We ran r²SCAN+rVV10 and HSE06 on Mg₄MnTe₅ (space group I-4) and found that its highest polar longitudinal frequency is 286 cm-1. When VSiF₆ (space group R-3) is calculated with r²SCAN+U and HSE06, the highest polar longitudinal frequency is 855 cm-1. We ran r²SCAN+U and HSE06 on LiVSi2O6 (space group C2/c) and found that its highest polar longitudinal frequency is 1185 cm-1. When double perovskite Nd₂MgTiO₆ is calculated with r2SCAN meta-GGA, the highest polar longitudinal frequency is 685 cm-1. When Ag₂CuVTe₄ (space group P-42m) is calculated with r²SCAN and r²SCAN+rVV10, the highest polar longitudinal frequency is 277 cm-1. When CoGaF₅ (space group C2/c) is calculated with r²SCAN+U and HSE06, the highest polar longitudinal frequency is 701 cm-1. We ran r²SCAN and r²SCAN+rVV10 on V₂O₅ (space group P2₁/c) and found that its highest polar longitudinal frequency is 1094 cm-1. When YOS (space group Cmce) is calculated with r2SCAN meta-GGA, the highest polar longitudinal frequency is 554 cm-1. We ran r²SCAN and r²SCAN+rVV10 on Zn(N₃)₂ (space group P2₁/c) and found that its highest polar longitudinal frequency is 2275 cm-1. When Nb₂Ir₂GaSb (space group I-42d) is calculated with r2SCAN meta-GGA, the highest polar longitudinal frequency is 263 cm-1. When K₂SO₄ (space group Pnma) is calculated with r2SCAN meta-GGA, the highest polar longitudinal frequency is 1189 cm-1. When Ba₃Er₂Cu₂PtO₁₀ (space group C2/m) is calculated with r²SCAN and HSE06, the highest polar longitudinal frequency is 668 cm-1. When beta-ZnC₂O₄ is calculated with r2SCAN meta-GGA, the highest polar longitudinal frequency is 1761 cm-1. We ran r²SCAN+rVV10 and HSE06 on Mn(SeO₄)₂ (space group C2/m) and found that its highest polar longitudinal frequency is 1036 cm-1. When Pb2GeS4 (space group P21/c) is calculated with r²SCAN and r²SCAN+rVV10, the highest polar longitudinal frequency is 419 cm-1. When KZnSb (space group P6₃/mmc) is calculated with r²SCAN and r²SCAN+rVV10, the highest polar longitudinal frequency is 229 cm-1. We ran r2SCAN meta-GGA on Sr₂Cu₂ZnO₂Se₂ (space group I4/mmm) and found that its highest polar longitudinal frequency is 517 cm-1. We ran r2SCAN meta-GGA on AgZnIrF₆ (space group P-31c) and found that its highest polar longitudinal frequency is 527 cm-1. When SrInF5 (space group C2/c) is calculated with r2SCAN meta-GGA, the highest polar longitudinal frequency is 599 cm-1. We ran r²SCAN and HSE06 on Lu2CuO4 (space group I4/mmm) and found that its highest polar longitudinal frequency is 729 cm-1. We ran r2SCAN meta-GGA on ZnBe2Se3 (space group Cc) and found that its highest polar longitudinal frequency is 541 cm-1. We ran r²SCAN and PBEsol+U on ZnMnSe2 (space group P3m1) and found that its highest polar longitudinal frequency is 251 cm-1. We ran r²SCAN and r²SCAN+rVV10 on Ga₂Te₃ (space group Cc) and found that its highest polar longitudinal frequency is 242 cm-1. We ran r²SCAN+U+rVV10 and HSE06 on NH4FeBr3 (space group P1) and found that its highest polar longitudinal frequency is 3447 cm-1.